PBE predicts that EuOs4B4 (P42/n) has a B_0 of 247 GPa.

PBEsol predicts that BeCN2 (I-4m2, no. 119) (compare: structure) has a V_PBEsol of 9.40 Å³/atom and a PBEsol formation enthalpy ΔH_f at 0 K of -0.488 eV per atom.